With PBEsol, we obtain for the (100) surface of Sc2Pd3Au4 in C2/m (8.6 Å film) a work function of 3.76 eV.
Calculations on a Ge2PtZr2(100) slab in C2/m (8.9 Å thick film) with PBEsol yield a work function of 4.17 eV.
With r2SCAN, we obtain for the (101) surface of AuCuIn4 in P4/mmm (3.7 Å film) (remark: doubtful) a work function of 3.99 eV.
With r2SCAN, we obtain for a CoScSi2Ti(010) slab in C2/m (5.8 Å thick film) a work function of 4.13 eV.
Calculations on the (11-20) surface of Sr2P in R-3m (6.7 Å film) with r2SCAN yield a work function of 2.38 eV.
Calculations on the (010) surface of CoGa2 in Fddd (4.3 Å film) with PBEsol yield a work function of 4.56 eV.
With r2SCAN+SOC, we obtain for the (110) surface of Hf2MoRu in P4/mmm (6.8 Å film) a work function of 4.37 eV.
With optB88-vdW, we obtain for a Cu4GaPt(11-20) slab in P-3m1 (6.2 Å thick film) a work function of 4.94 eV.
With PBEsol, we obtain for a MnSbTi(11-20) slab in P6_3/mmc (4.5 Å thick film) (remark: doubtful) a work function of 4.37 eV.
With HISS, we obtain for the (100) surface of Ti3GaC in P4/mbm (11.6 Å film) a work function of 2.64 eV.
With r2SCAN+D3(BJ), we obtain for a CuV3(010) slab in Cmmm (5.8 Å thick film) a work function of 4.53 eV.
Calculations on a Ga3RhSc3Si2(10-10) slab in P-62m (11.3 Å thick film) with r2SCAN yield a work function of 3.51 eV.
With PBEsol, we obtain for a (11-20) thin film of Au4BaLa (ca. 7 Å thick, in the ordered crystal's own setting, outermost Au sites occupied by Cu) a work function of 3.17 eV.
Calculations on an AgIn4La5(110) slab in P4/mmm (7.8 Å thick film) with PBEsol yield a work function of 3.12 eV.
With HSEsol, we obtain for a (001) thin film of Ta2W (t ≈ 10 Å, outermost Ta atoms replaced with Ti) a work function of 3.22 eV.
Calculations on a (100) thin film of CrTa4 (parent-cubic {210} orientation, with a thickness of about 7 Å) with HSE06 yield a work function of 4.04 eV.